Relaxed structures from a DFT study of interstitial N near the interface of amorphous SiO2 on amorphous InGaZnO4

They can include metastable forms and reference structures, such as a clean host or a free molecule. Learned potentials proposed many of the starting structures, and made any amorphous part.

A periodic cell (Ga20In20NO150Si35Zn20, charge +3), relaxed in r2SCAN:
246
Lattice="11 0 0 0 11 0 0 0 26.3236" pbc="T T T"
O 6.504 4.518 0.017
O 7.657 9.987 0.109
Si 9.343 10.006 0.106
O 6.926 1.897 0.298
O 1.372 7.778 0.324
O 9.867 0.47 0.382
O 4.46 2.865 0.378
Zn 8.957 2.077 0.512
O 1.737 2.954 0.6
O 9.425 6.18 0.631
Ga 6.38 0.212 0.721
O 2.279 10.868 0.73
N 1.531 4.215 0.895
In 5.344 6.046 0.861
O 6.599 7.633 1.156
O 9.905 8.98 1.277
O 0.81 4.402 1.868
In 8.572 7.441 1.997
Ga 0.668 8.462 2.038
O 8.907 3.086 2.203
Zn 4.151 3.224 2.173
In 1.917 0.781 2.438
O 4.535 5.181 2.542
O 6.245 10.881 2.505
O 2.329 7.994 2.882
Ga 10.45 3.333 3.064
O 10.633 7.228 3.14
Zn 5.204 9.286 3.074
O 5.874 2.781 3.223
O 0.772 10.059 3.196
O 0.396 1.844 3.345
O 3.623 10.532 3.299
O 3.136 2.239 3.466
Zn 7.757 2.336 3.548
Zn 3.584 6.706 3.614
O 8.08 8.472 3.772
Ga 5.77 4.55 3.878
O 7.243 5.601 3.929
Zn 7.541 10.276 4.03
In 5.008 0.976 4.094
Ga 2.343 9.437 4.059
O 5.081 7.792 4.216
Zn 0.625 5.912 4.278
O 8.61 0.792 4.419
O 10.361 4.394 4.551
O 2.438 5.65 4.682
In 10.737 0.501 4.828
In 9.876 8.179 4.888
Zn 6.838 7.313 5.026
O 5.921 10.402 5.108
Ga 2.656 2.138 5.328
O 1.849 0.506 5.402
O 7.328 3.062 5.526
O 4.887 4.585 5.476
In 8.422 4.863 5.561
O 2.76 8.871 5.729
O 4.402 1.858 5.939
O 10.764 9.707 5.865
O 8.649 6.893 5.984
O 0.26 6.919 6.064
Zn 4.865 9.042 6.105
Ga 3.217 4.963 6.244
O 10.264 1.803 6.432
O 1.963 3.501 6.359
In 8.148 1.336 6.561
Zn 10.995 3.59 6.572
Ga 1.848 7.577 6.691
Ga 5.669 3.441 6.789
O 6.246 7.849 6.984
O 8.258 10.373 7.216
O 9.566 4.723 7.35
In 2.046 10.48 7.285
O 3.013 6.362 7.383
O 6.754 4.835 7.596
Ga 10.029 6.596 7.552
O 6.235 1.735 7.652
Zn 10.099 9.792 7.742
O 4.235 10.086 7.661
Ga 4.581 0.888 7.766
O 4.112 3.908 7.925
Ga 7.546 8.819 7.905
O 2.8 1.291 8.116
O 1.584 8.621 8.223
O 9.25 8.1 8.322
O 8.59 2.203 8.538
Ga 2.487 3.044 8.48
Zn 5.761 6.545 8.454
O 0.385 10.97 8.526
Zn 10.463 1.638 8.595
Ga 8.002 3.993 8.721
O 0.628 3.273 8.768
O 0.436 6.155 8.76
Ga 6.793 1.449 9.521
In 2.338 6.942 9.464
O 4.383 7.6 9.487
O 6.893 9.181 9.592
O 5.023 0.703 9.727
Ga 10.83 4.702 9.694
O 6.653 3.29 9.948
Zn 4.871 4.078 9.945
O 8.995 4.959 9.945
In 4.789 9.572 9.867
Zn 0.948 9.68 10.103
O 3.164 3.015 10.268
O 6.318 6.096 10.421
O 3.523 5.53 10.605
O 2.863 10.128 10.794
O 7.682 0.688 10.906
O 10.314 10.392 10.88
In 8.383 9.624 11.014
In 3.145 1.131 11.076
O 1.409 8.006 11.098
O 0.584 5.003 11.34
Ga 7.964 5.866 11.265
O 9.778 2.535 11.408
Ga 4.814 6.712 11.363
Zn 2.388 4.247 11.572
O 8.957 7.357 11.68
Ga 10.584 0.929 11.912
In 7.759 2.617 11.926
O 1.281 1.654 12.003
O 4.814 8.516 12.017
O 5.693 2.517 12.342
In 0.174 6.94 12.396
Zn 10.579 3.867 12.607
O 7.61 4.642 12.59
In 2.723 8.95 12.786
O 7.617 9.5 12.936
O 3.599 1.13 13.128
O 4.601 5.737 13.083
O 2.221 6.886 13.393
O 9.92 0.079 13.463
O 2.484 4.189 13.492
O 5.946 0.156 13.649
Si 5.12 1.555 13.559
O 10.203 5.533 13.613
Zn 8.535 7.9 13.618
Ga 5.785 9.212 13.552
O 10.435 8.419 13.725
O 1.376 10.205 13.751
In 5.984 4.244 13.947
Si 3.148 5.647 13.916
Zn 7.909 0.192 13.971
In 1.906 2.073 14.061
O 8.225 2.129 14.055
O 10.858 2.724 14.13
Si 10.855 9.917 14.184
O 6.606 7.725 14.395
O 4.09 9.238 14.491
O 5.136 2.554 14.802
Si 9.486 2.602 14.999
Si 9.77 5.505 15.178
O 8.658 6.696 15.398
O 9.112 4.082 15.547
O 3.473 5.684 15.492
O 6.393 5.297 15.591
Si 7 6.747 15.644
O 10.408 10.068 15.751
O 2.039 2.043 16.04
O 0.079 5.769 16.064
Si 4.058 9.718 16.067
O 9.767 1.606 16.23
O 5.393 10.615 16.239
O 7.912 10.85 16.35
O 2.745 10.545 16.476
Si 9.523 0.069 16.66
Si 3.605 5.151 17.026
O 4.375 3.755 17.075
O 6.666 7.445 17.055
O 4.229 8.474 17.061
Si 6.526 0.224 17.192
Si 2.45 1 17.174
O 6.309 1.813 17.382
O 2.093 5.018 17.609
Si 0.598 5.627 17.579
Si 4.951 2.537 17.937
Si 5.263 7.534 17.869
O 3.788 1.414 18.008
O 4.468 6.14 17.982
O 0.606 7.132 18.185
O 9.849 10.863 18.215
O 1.272 0.863 18.278
O 10.574 4.702 18.436
O 6.548 10.534 18.654
Si 10.884 0.785 19.076
O 10.136 2.209 19.251
O 5.712 8.127 19.318
O 5.332 3.093 19.423
O 2.604 8.369 19.475
Si 1.21 7.55 19.607
Si 10.301 3.739 19.699
Si 5.923 9.657 19.851
O 4.427 10.109 20.316
O 3.026 3.96 20.353
O 1.527 6.204 20.44
O 0.185 8.49 20.439
O 0.132 0.136 20.532
Si 4.605 3.849 20.63
O 9.004 4.243 20.571
O 0.532 3.793 20.735
O 5.111 5.38 20.84
Si 3.33 9.019 20.774
Si 1.782 4.733 21.005
O 6.837 9.798 21.177
Si 0.577 9.804 21.314
O 3.999 7.793 21.628
O 2.172 9.755 21.639
Si 4.98 6.554 21.931
O 4.817 3.015 22.013
Si 8.662 3.975 22.118
O 6.491 7.064 22.151
O 7.421 2.978 22.266
O 1.997 4.918 22.609
O 10.819 9.749 22.735
Si 6.758 10.336 22.712
O 6.048 0.789 22.781
Si 6.04 2.386 22.846
O 9.95 3.373 22.889
O 8.902 7.934 22.922
O 8.288 5.33 23.014
Si 7.717 6.874 23.136
O 8.309 10.507 23.215
O 4.421 5.857 23.326
Si 9.443 9.384 23.445
O 5.999 9.317 23.697
Si 2.941 5.406 23.795
O 5.864 2.863 24.396
Si 10.514 3.654 24.365
O 0.823 2.713 24.591
O 2.294 6.701 24.575
O 10.71 5.232 24.678
O 7.275 6.88 24.73
O 3.044 4.106 24.812
O 3.008 1.261 25.018
O 9.756 9.249 25.044
O 2.86 9.403 25.047
Si 2.32 2.71 25.181
O 9.267 3.309 25.399
In 8.37 5.213 25.495
Si 2.694 7.888 25.626
In 6.157 8.598 25.556
Si 3.271 10.81 25.808
Zn 0.055 6.574 25.94
Si 5.89 3.011 25.984
O 4.196 7.494 26.203
O 4.874 10.574 26.177

A periodic cell (Ga20In20NO150Si35Zn20, net moment 1 μB), relaxed in r2SCAN:
246
Lattice="11 0 0 0 11 0 0 0 26.3236" pbc="T T T"
Si 9.353 10.066 0.116
O 7.674 9.982 0.18
O 9.812 0.537 0.458
O 6.767 1.922 0.462
Zn 0.501 5.77 0.54
O 1.607 7.467 0.497
Zn 8.902 2.146 0.643
O 4.688 3.797 0.562
Ga 6.337 0.169 0.699
O 2.303 2.512 0.692
In 5.441 5.821 0.912
O 9.599 6.009 0.917
O 2.937 10.244 0.878
O 6.732 7.43 1.084
O 9.973 8.997 1.185
N 1.613 10.37 1.261
In 8.669 7.477 1.946
Zn 3.023 3.972 1.989
Ga 0.795 8.638 1.965
O 9.005 3.329 2.156
O 1.071 4.726 2.181
In 1.882 1.237 2.287
O 5.881 10.778 2.42
O 4.298 5.464 2.672
Zn 4.449 9.43 2.78
Ga 10.639 3.685 2.869
O 2.57 8.467 2.958
O 10.798 7.369 3.052
O 5.896 2.889 3.174
O 0.31 2.031 3.324
Zn 7.78 2.628 3.444
O 3.352 10.995 3.448
O 3.044 2.627 3.503
O 8.1 8.591 3.614
O 0.367 9.924 3.629
Ga 5.538 4.575 3.813
Zn 3.628 7.013 3.79
Zn 7.361 10.341 3.775
O 7 5.694 3.913
Zn 0.767 5.948 3.934
O 8.431 0.944 4.12
In 4.986 1.235 4.051
O 5.087 8.253 4.271
Ga 2.105 9.868 4.256
O 10.351 4.595 4.501
In 10.499 0.656 4.692
In 9.944 8.421 4.735
Zn 6.848 7.499 4.872
O 2.369 6.159 4.97
Ga 2.486 2.199 5.247
O 6.165 10.901 5.253
In 8.389 5.02 5.412
O 1.587 0.582 5.484
O 7.284 3.233 5.537
O 4.743 4.607 5.472
O 8.631 7.042 5.819
O 2.672 9.082 5.789
O 4.162 1.819 5.936
O 9.633 10.123 5.863
Zn 4.997 9.35 5.987
O 0.171 7.34 6.104
In 7.891 1.228 6.289
O 10.037 1.982 6.269
O 1.843 3.593 6.303
Zn 10.857 3.748 6.328
Ga 3.133 5.004 6.313
Ga 1.9 7.604 6.58
Ga 5.676 3.604 6.766
O 6.23 8.022 6.952
O 9.494 4.89 7.283
Ga 9.947 6.79 7.438
In 2.071 10.562 7.354
O 6.152 1.932 7.538
O 2.968 6.412 7.47
O 4.272 10.193 7.603
Ga 4.565 1.015 7.735
O 6.64 4.989 7.667
Zn 9.905 10.015 7.763
O 4.025 3.963 7.917
O 7.822 10.799 7.927
Ga 7.43 8.957 7.98
O 2.793 1.323 8.316
Zn 10.42 1.792 8.291
O 9.153 8.28 8.281
O 1.617 8.704 8.258
O 0.307 0.094 8.416
O 8.563 2.291 8.435
Zn 5.692 6.647 8.394
Ga 2.44 3.109 8.51
Ga 7.946 4.036 8.643
O 0.308 6.313 8.745
O 0.605 3.359 8.763
Ga 7.043 1.264 9.261
In 2.279 6.993 9.434
O 4.363 7.627 9.488
O 5.152 0.694 9.649
Ga 10.755 4.804 9.595
O 6.815 8.925 9.729
In 4.78 9.61 9.789
O 6.673 3.198 9.881
Zn 4.929 4.077 9.919
O 8.926 4.964 9.916
Zn 0.943 9.645 9.995
O 3.2 3.082 10.293
O 6.205 5.966 10.459
O 3.398 5.606 10.617
O 2.867 10.135 10.734
O 10.32 10.306 10.798
O 7.735 0.618 10.872
In 3.153 1.145 10.941
In 8.39 9.532 10.952
O 1.396 8.025 11.131
Ga 7.892 5.829 11.237
O 0.496 5.007 11.29
Ga 4.739 6.712 11.335
O 9.733 2.516 11.376
Zn 2.316 4.281 11.537
In 7.688 2.604 11.742
O 8.921 7.296 11.676
Ga 10.548 0.897 11.752
O 1.254 1.601 11.896
O 4.756 8.482 12.041
O 5.671 2.51 12.329
In 0.163 6.899 12.371
Zn 10.496 3.846 12.556
O 7.628 4.593 12.577
In 2.7 8.937 12.736
O 7.589 9.447 12.885
O 3.571 1.104 13.033
O 4.565 5.685 13.082
O 9.924 0.058 13.349
O 2.192 6.858 13.412
Si 5.078 1.52 13.511
O 2.424 4.16 13.464
Ga 5.76 9.174 13.524
O 5.903 0.116 13.589
O 10.235 5.495 13.641
Zn 8.519 7.865 13.592
Zn 7.894 0.211 13.673
O 10.414 8.4 13.67
O 1.372 10.191 13.732
In 1.855 2.01 13.945
In 5.971 4.181 13.886
Si 3.112 5.601 13.9
O 8.187 2.09 13.994
O 10.827 2.691 14.094
Si 10.834 9.906 14.1
O 6.607 7.7 14.39
O 4.075 9.187 14.498
O 5.091 2.499 14.771
Si 9.445 2.54 14.941
Si 9.755 5.436 15.183
O 8.648 6.635 15.394
O 9.074 4.016 15.518
O 6.368 5.247 15.538
O 3.426 5.622 15.488
Si 6.987 6.689 15.611
O 10.38 10.042 15.665
O 2.094 1.99 15.929
O 0.026 5.668 16.138
Si 4.059 9.673 16.059
O 9.721 1.552 16.189
O 5.389 10.577 16.221
O 7.909 10.747 16.42
O 2.744 10.493 16.48
Si 9.51 0.008 16.617
Si 3.596 5.09 17.011
O 6.652 7.364 17.038
Si 2.472 0.985 17.099
O 4.419 3.726 17.072
O 4.237 8.453 17.091
Si 6.523 0.165 17.186
O 6.331 1.762 17.35
O 2.095 4.897 17.619
Si 0.589 5.484 17.629
Si 4.982 2.49 17.912
Si 5.263 7.477 17.865
O 3.8 1.388 17.96
O 4.437 6.101 17.968
O 9.931 10.75 18.148
O 1.283 0.911 18.195
O 0.611 6.976 18.272
O 10.599 4.532 18.498
O 6.476 10.502 18.662
Si 10.939 0.673 19.026
O 10.107 2.037 19.291
O 5.755 8.052 19.31
O 5.391 3.008 19.404
O 2.662 8.104 19.582
Si 1.229 7.352 19.702
Si 10.362 3.55 19.76
Si 5.918 9.585 19.857
O 4.409 9.954 20.341
O 3.148 3.876 20.423
O 0.301 10.972 20.431
O 1.464 5.987 20.52
O 0.237 8.339 20.515
O 0.669 3.507 20.697
Si 4.735 3.766 20.652
O 9.127 4.066 20.701
O 5.253 5.297 20.821
Si 3.398 8.806 20.851
Si 1.835 4.528 21.07
O 6.833 9.777 21.166
Si 0.669 9.686 21.322
O 4.119 7.63 21.727
O 2.246 9.566 21.695
O 5.017 2.952 22.023
Si 5.08 6.361 22.024
Si 8.869 3.918 22.29
O 6.58 6.867 22.309
O 7.579 3.002 22.579
O 2 4.707 22.662
O 10.916 9.78 22.73
Si 6.854 10.317 22.71
O 8.979 8.013 22.827
O 6.134 0.764 22.872
Si 6.151 2.368 23.01
O 10.202 3.354 23.007
O 8.627 5.375 23.027
O 8.428 10.592 23.039
Si 7.919 6.855 23.172
O 4.463 5.539 23.314
Si 9.507 9.452 23.401
O 6.248 9.223 23.706
Si 3.006 5.038 23.866
O 5.792 2.793 24.54
Si 10.622 3.398 24.576
O 3.047 3.656 24.735
O 2.454 6.312 24.717
O 0.796 2.315 24.833
O 7.621 6.891 24.774
O 2.878 9.06 24.956
O 9.732 9.422 24.995
O 2.992 0.874 25.058
O 10.977 4.893 25.133
O 9.2 3.132 25.346
Si 2.313 2.356 25.399
In 8.748 5.239 25.58
In 6.319 8.442 25.584
Si 3.456 10.43 25.625
Si 2.804 7.564 25.691
O 5.051 10.353 25.933
Si 5.988 3.215 26.093
O 4.357 7.339 26.193
O 6.912 4.556 26.253

A periodic cell (Ga20In20NO150Si35Zn20, charge +2, net moment 1 μB), relaxed in r2SCAN:
246
Lattice="11 0 0 0 11 0 0 0 26.3236" pbc="T T T"
Si 9.36 9.963 0.119
O 7.682 9.929 0.195
O 6.896 1.86 0.28
O 1.604 7.79 0.314
O 9.877 0.4 0.535
O 4.815 3.64 0.477
Zn 8.946 2.019 0.616
Ga 6.382 0.178 0.741
O 2.216 2.653 0.745
O 2.272 10.652 0.684
In 5.463 5.763 0.8
O 9.663 5.734 1.059
O 6.841 7.302 1.062
O 9.94 8.805 1.155
O 0.849 5.281 1.38
N 10.651 4.926 1.659
Zn 3.546 3.531 1.956
Ga 0.695 8.557 1.977
In 1.754 1.011 2.112
In 8.618 7.389 2.13
O 8.691 3.032 2.243
O 4.371 5.334 2.545
O 6.19 10.934 2.521
Ga 10.24 3.519 3.004
O 2.232 8.209 2.965
O 0.642 10.27 3.071
O 0.3 2.07 3.24
O 5.775 2.859 3.186
O 10.572 7.344 3.199
Zn 4.998 9.455 3.163
O 3.499 10.721 3.224
O 3.024 2.375 3.439
Zn 7.586 2.337 3.597
Zn 3.464 6.852 3.555
Ga 5.584 4.588 3.806
O 8.008 8.539 3.796
O 7.096 5.635 3.936
In 4.865 1.148 3.996
Ga 2.176 9.752 4.067
Zn 7.391 10.321 4.067
O 4.981 7.905 4.232
Zn 0.499 5.968 4.314
O 8.514 0.813 4.431
O 10.204 4.474 4.599
In 10.653 0.628 4.675
O 2.328 5.83 4.712
In 9.786 8.283 4.943
Zn 6.729 7.364 4.984
O 5.742 10.537 5.079
Ga 2.545 2.223 5.242
O 1.756 0.57 5.346
O 4.786 4.644 5.46
O 7.223 3.09 5.566
In 8.255 4.929 5.597
O 2.642 9.007 5.692
O 10.719 9.842 5.811
O 4.286 1.933 5.931
O 8.555 6.958 5.998
O 0.17 7.008 6.092
Zn 4.766 9.107 6.062
Ga 3.124 5.029 6.205
O 1.87 3.566 6.33
O 10.202 1.847 6.383
In 8.08 1.362 6.541
Zn 10.88 3.656 6.479
Ga 1.803 7.648 6.625
Ga 5.566 3.457 6.739
O 6.15 7.891 6.957
O 8.168 10.377 7.144
In 1.935 10.538 7.241
O 9.472 4.773 7.36
O 2.946 6.426 7.359
O 6.15 1.75 7.64
O 6.667 4.868 7.579
Ga 9.964 6.642 7.56
O 4.155 10.116 7.649
Ga 4.492 0.919 7.699
Zn 10.015 9.861 7.682
O 4.035 3.949 7.914
Ga 7.474 8.831 7.863
O 2.719 1.312 8.117
O 1.53 8.662 8.203
O 9.192 8.161 8.321
Ga 2.414 3.076 8.441
Zn 5.693 6.559 8.406
O 0.296 0.007 8.514
Zn 10.41 1.694 8.519
O 8.523 2.229 8.508
Ga 7.936 4.019 8.689
O 0.566 3.304 8.753
O 0.36 6.192 8.775
In 2.287 6.965 9.418
Ga 6.706 1.473 9.495
O 4.341 7.61 9.467
O 6.831 9.21 9.554
O 4.948 0.726 9.714
Ga 10.771 4.718 9.68
In 4.722 9.595 9.799
O 6.59 3.315 9.929
Zn 4.803 4.097 9.885
O 8.938 4.933 9.953
Zn 0.903 9.669 10.053
O 3.101 3.034 10.241
O 6.291 6.127 10.402
O 3.475 5.552 10.581
O 2.814 10.129 10.768
O 7.638 0.707 10.856
In 8.339 9.641 10.945
O 10.285 10.366 10.885
In 3.107 1.138 11.023
O 1.382 8.003 11.084
O 0.535 4.998 11.33
Ga 7.922 5.869 11.252
Ga 4.778 6.727 11.324
O 9.759 2.522 11.413
Zn 2.348 4.265 11.544
O 8.945 7.34 11.665
Ga 10.566 0.911 11.892
In 7.741 2.63 11.884
O 1.257 1.641 11.989
O 4.781 8.522 11.998
O 5.692 2.511 12.332
In 0.148 6.931 12.374
Zn 10.56 3.854 12.608
O 7.593 4.642 12.582
In 2.707 8.947 12.749
O 7.596 9.508 12.878
O 3.591 1.119 13.08
O 4.582 5.737 13.055
O 2.204 6.886 13.385
O 9.916 0.072 13.462
Si 5.104 1.545 13.534
O 2.467 4.19 13.466
Ga 5.773 9.205 13.515
O 10.224 5.52 13.633
Zn 8.526 7.913 13.575
O 5.933 0.149 13.65
O 10.421 8.412 13.714
O 1.374 10.193 13.736
Zn 7.904 0.197 13.908
In 5.956 4.236 13.915
Si 3.134 5.645 13.892
In 1.904 2.067 14.025
O 8.22 2.124 14.045
O 10.856 2.713 14.134
Si 10.854 9.907 14.168
O 6.626 7.722 14.354
O 4.097 9.211 14.483
O 5.101 2.546 14.776
Si 9.48 2.586 14.996
Si 9.774 5.492 15.191
O 8.662 6.684 15.395
O 3.475 5.667 15.469
O 9.115 4.066 15.555
O 6.386 5.296 15.554
Si 7.006 6.741 15.606
O 10.438 10.055 15.743
O 2.091 2.052 16.003
O 0.065 5.753 16.108
Si 4.079 9.694 16.054
O 9.763 1.587 16.229
O 5.428 10.566 16.243
O 2.779 10.548 16.445
O 7.942 10.802 16.372
Si 9.549 0.044 16.658
O 4.42 3.746 17.046
Si 3.633 5.132 16.999
O 6.662 7.45 17.01
Si 2.496 1.007 17.133
O 4.217 8.463 17.075
Si 6.556 0.189 17.193
O 6.345 1.784 17.346
O 2.128 4.983 17.596
Si 0.63 5.584 17.602
Si 4.999 2.528 17.904
Si 5.276 7.52 17.852
O 3.827 1.415 17.984
O 4.494 6.119 17.96
O 1.315 0.868 18.227
O 0.652 7.074 18.244
O 9.909 10.819 18.206
O 10.646 4.635 18.478
O 6.567 10.528 18.67
Si 10.954 0.738 19.056
O 10.182 2.142 19.263
O 5.763 8.093 19.297
O 5.407 3.093 19.379
O 2.688 8.207 19.558
Si 10.406 3.654 19.733
Si 1.247 7.471 19.676
Si 5.962 9.618 19.854
O 3.152 4.028 20.35
O 4.459 10.034 20.319
O 0.279 0.096 20.498
O 1.463 6.128 20.541
O 0.253 8.468 20.472
Si 4.727 3.85 20.613
O 9.138 4.158 20.637
O 0.673 3.649 20.732
Si 3.422 8.909 20.827
O 5.291 5.357 20.856
Si 1.859 4.664 21.048
O 6.858 9.741 21.188
Si 0.688 9.782 21.327
O 4.137 7.72 21.702
O 2.27 9.664 21.676
O 4.932 2.986 21.973
Si 5.119 6.475 22.003
Si 8.817 3.922 22.192
O 6.612 6.99 22.297
O 7.521 3.006 22.39
O 2.091 4.819 22.651
O 10.942 9.814 22.749
Si 6.848 10.325 22.714
O 6.126 0.776 22.772
O 9.047 8 22.805
Si 6.114 2.373 22.877
O 10.089 3.265 22.955
O 8.554 5.347 23.005
Si 7.95 6.88 23.143
O 8.421 10.574 23.083
O 4.532 5.71 23.354
Si 9.533 9.451 23.393
Si 3.07 5.218 23.846
O 6.201 9.307 23.771
O 5.844 2.835 24.412
Si 10.64 3.436 24.46
O 2.456 6.551 24.656
O 0.921 2.519 24.751
O 10.816 5.066 24.769
O 7.684 6.932 24.766
O 3.054 3.967 24.88
O 3.055 9.309 24.952
O 9.752 9.356 24.995
O 3.215 1.178 25.084
Si 2.397 2.56 25.445
O 9.371 3.165 25.454
In 8.741 5.225 25.463
Si 2.914 7.847 25.629
In 6.315 8.479 25.606
Si 3.343 10.698 25.819
Zn 0.822 6.165 25.898
Si 6.104 3.141 25.96
O 6.953 4.537 26.158
O 4.415 7.392 26.162
O 4.925 10.429 26.257

A periodic cell (Ga20In20NO150Si35Zn20, charge +3), relaxed in r2SCAN:
246
Lattice="11 0 0 0 11 0 0 0 26.3236" pbc="T T T"
Si 9.335 9.915 0.11
O 7.66 9.896 0.192
O 6.916 1.836 0.291
O 1.579 7.741 0.307
O 9.862 0.35 0.517
O 4.832 3.625 0.465
Zn 8.967 1.986 0.604
O 2.245 2.647 0.745
O 2.264 10.642 0.675
Ga 6.378 0.158 0.753
In 5.46 5.745 0.801
O 9.748 5.659 1.042
O 6.857 7.269 1.03
O 0.797 5.065 1.164
O 9.9 8.751 1.16
N 10.672 4.981 1.621
Zn 3.604 3.492 1.973
Ga 0.643 8.56 2.004
In 1.793 0.991 2.124
O 8.744 3.049 2.22
In 8.527 7.406 2.204
O 4.379 5.325 2.541
O 6.193 10.94 2.536
O 2.164 8.164 2.987
Ga 10.237 3.458 3.108
O 0.628 10.255 3.069
O 5.777 2.873 3.171
O 10.498 7.281 3.193
Zn 5.016 9.458 3.211
O 3.487 10.699 3.217
O 0.332 2.047 3.251
O 3.036 2.355 3.446
Zn 7.587 2.355 3.569
Zn 3.455 6.842 3.564
Ga 5.602 4.607 3.809
O 7.984 8.574 3.846
O 7.124 5.657 3.914
In 4.862 1.149 3.997
Ga 2.167 9.732 4.075
Zn 7.392 10.362 4.128
O 4.975 7.877 4.226
O 8.531 0.851 4.414
Zn 0.492 5.963 4.38
O 10.193 4.478 4.618
In 10.664 0.615 4.7
O 2.329 5.749 4.657
Zn 6.714 7.365 5.025
In 9.772 8.28 4.968
O 5.705 10.515 5.07
O 1.77 0.558 5.344
Ga 2.552 2.217 5.261
O 7.223 3.093 5.546
O 4.808 4.668 5.461
In 8.237 4.934 5.632
O 2.65 8.994 5.695
O 10.747 9.824 5.809
O 4.304 1.944 5.926
O 8.547 6.957 6.012
O 0.172 7.011 6.098
Zn 4.746 9.095 6.093
Ga 3.129 5.032 6.196
O 1.876 3.567 6.332
O 10.213 1.847 6.387
In 8.098 1.387 6.553
Zn 10.895 3.645 6.562
Ga 5.566 3.461 6.743
Ga 1.791 7.67 6.659
O 6.15 7.899 6.967
O 8.18 10.366 7.062
O 2.935 6.43 7.344
In 1.946 10.549 7.258
O 9.481 4.784 7.369
O 6.162 1.753 7.644
O 6.688 4.869 7.568
Ga 9.964 6.646 7.585
Ga 4.502 0.925 7.716
Zn 10.021 9.875 7.681
O 4.15 10.124 7.661
O 4.042 3.964 7.91
Ga 7.478 8.855 7.862
O 2.725 1.333 8.092
O 1.529 8.676 8.221
O 9.196 8.179 8.314
Ga 2.424 3.089 8.448
Zn 5.707 6.569 8.428
O 0.298 0.017 8.515
O 8.534 2.242 8.514
Zn 10.407 1.694 8.586
O 0.567 3.318 8.747
Ga 7.936 4.026 8.711
O 0.37 6.199 8.78
In 2.296 6.97 9.433
Ga 6.696 1.484 9.516
O 4.343 7.62 9.463
O 6.842 9.255 9.544
O 4.942 0.738 9.716
Ga 10.776 4.73 9.696
In 4.726 9.602 9.825
O 6.587 3.328 9.93
Zn 4.803 4.104 9.902
O 8.944 4.956 9.955
Zn 0.905 9.681 10.078
O 3.103 3.039 10.241
O 6.301 6.146 10.403
O 3.486 5.556 10.585
O 2.816 10.142 10.775
O 7.641 0.721 10.862
O 10.287 10.395 10.882
In 3.108 1.149 11.048
In 8.344 9.655 10.965
O 1.388 8.011 11.09
O 0.547 5.009 11.337
Ga 7.929 5.885 11.264
Ga 4.786 6.732 11.338
O 9.764 2.535 11.406
Zn 2.356 4.269 11.556
O 8.947 7.361 11.667
Ga 10.571 0.929 11.911
In 7.748 2.631 11.908
O 1.26 1.666 12
O 4.791 8.534 11.993
O 5.691 2.518 12.332
In 0.158 6.941 12.389
Zn 10.567 3.864 12.613
O 7.593 4.651 12.582
In 2.713 8.955 12.762
O 7.603 9.52 12.894
O 3.591 1.131 13.098
O 4.589 5.747 13.058
O 2.211 6.894 13.391
O 9.914 0.081 13.467
Si 5.108 1.557 13.541
O 2.473 4.198 13.474
Ga 5.78 9.215 13.523
O 10.218 5.529 13.63
Zn 8.531 7.923 13.587
O 5.935 0.16 13.653
O 10.428 8.423 13.718
O 1.375 10.209 13.727
In 5.963 4.249 13.928
Si 3.142 5.653 13.9
Zn 7.903 0.202 13.951
In 1.907 2.082 14.045
O 8.222 2.135 14.055
O 10.856 2.72 14.136
Si 10.859 9.919 14.171
O 6.628 7.727 14.357
O 4.1 9.212 14.48
O 5.108 2.559 14.782
Si 9.483 2.599 15.005
Si 9.778 5.505 15.192
O 8.668 6.698 15.398
O 3.491 5.67 15.473
O 9.122 4.08 15.562
O 6.395 5.306 15.567
Si 7.011 6.753 15.614
O 10.448 10.066 15.746
O 2.074 2.055 16.024
O 0.079 5.769 16.097
Si 4.079 9.696 16.053
O 9.765 1.597 16.236
O 5.431 10.565 16.237
O 2.778 10.55 16.436
O 7.945 10.809 16.353
Si 9.552 0.052 16.657
Si 3.643 5.136 17.005
O 6.667 7.465 17.016
Si 2.492 0.999 17.141
O 4.424 3.748 17.063
O 4.218 8.465 17.074
Si 6.56 0.19 17.183
O 6.347 1.784 17.341
O 2.135 4.995 17.596
Si 0.638 5.594 17.592
Si 5 2.518 17.906
Si 5.279 7.528 17.853
O 3.829 1.405 17.983
O 4.502 6.125 17.965
O 1.321 0.84 18.246
O 0.648 7.079 18.247
O 9.898 10.821 18.207
O 10.651 4.637 18.457
O 6.575 10.527 18.66
Si 10.95 0.728 19.06
O 10.195 2.142 19.26
O 5.756 8.101 19.304
O 5.407 3.061 19.393
O 2.678 8.253 19.54
Si 10.404 3.661 19.709
Si 1.259 7.478 19.67
Si 5.965 9.628 19.848
O 4.468 10.053 20.328
O 3.13 3.96 20.355
O 0.246 0.082 20.508
O 1.529 6.135 20.524
O 0.257 8.446 20.497
Si 4.709 3.821 20.612
O 9.12 4.16 20.6
O 0.641 3.685 20.744
O 5.238 5.344 20.831
Si 3.414 8.936 20.816
Si 1.863 4.66 21.038
O 6.869 9.761 21.181
Si 0.68 9.775 21.333
O 4.109 7.728 21.686
O 2.265 9.685 21.677
O 4.929 2.989 21.995
Si 5.093 6.482 21.956
Si 8.8 3.901 22.144
O 6.599 6.998 22.197
O 7.525 2.965 22.352
O 2.098 4.816 22.647
Si 6.837 10.317 22.712
O 6.112 0.764 22.808
O 9.039 7.98 22.783
O 10.935 9.797 22.762
Si 6.118 2.362 22.875
O 10.068 3.263 22.94
O 8.497 5.328 22.969
Si 7.907 6.887 23.076
O 8.407 10.552 23.117
O 4.549 5.727 23.337
Si 9.523 9.426 23.39
O 6.179 9.274 23.741
Si 3.096 5.212 23.825
O 5.911 2.861 24.414
Si 10.641 3.436 24.431
O 2.469 6.556 24.629
O 0.941 2.564 24.747
O 10.745 5.093 24.707
O 7.612 6.911 24.701
O 3.086 3.971 24.873
O 3.048 9.293 24.964
O 9.735 9.281 24.997
O 3.216 1.173 25.078
In 8.654 5.179 25.285
Si 2.421 2.568 25.443
O 9.398 3.166 25.46
Si 2.917 7.83 25.636
In 6.287 8.475 25.584
Zn 0.741 6.3 25.684
Si 3.34 10.692 25.814
Si 6.133 3.123 25.975
O 6.995 4.51 26.227
O 4.41 7.379 26.179
O 4.924 10.422 26.25
